Calculated properties

crystal  symmetry  theory  result
CrIrSbO6  P42nm  r²SCAN+U  electron effective mass for density of states calculations 7.3 m₀; NC (300 K) 5e+20 per cm³; energy difference from the first conduction band to the next with the same spin 0.00 eV; energy offset to the CBM of the other spin channel 1.35 eV; effective mass of holes 3.4 m₀; hole density-of-states effective mass 5.0 m₀
calcium hexafluoroplatinate (CaPtF6)  P-31c  r2SCAN meta-GGA  electron effective mass for density of states calculations 14 m₀; NC (300 K) 1.3e+21 per cm³; energy separation to the next conduction band 0.00 eV; effective mass of holes 7.3 m₀; hole density-of-states effective mass 16 m₀; valence band effective density of states Nv at room temperature 1.6e+21 per cm³
K2Ag2NpS4  C2/m  r2SCAN meta-GGA  electron effective mass for density of states calculations 9.4 m₀; NC (300 K) 7.3e+20 per cm³; energy difference from the first conduction band to the next with the same spin 0.00 eV; effective mass of holes 1.3 m₀; hole density-of-states effective mass 2.4 m₀; valence band effective density of states Nv at room temperature 9.2e+19 per cm³
gadolinium thiophosphate (GdPS4)  I41/acd  r2SCAN meta-GGA  electron effective mass for density of states calculations 30 m₀; NC (300 K) 4e+21 per cm³; energy difference from the first conduction band to the next with the same spin 0.00 eV; effective mass of holes 2.1 m₀; hole density-of-states effective mass 3.1 m₀; valence band effective density of states Nv at room temperature 1.4e+20 per cm³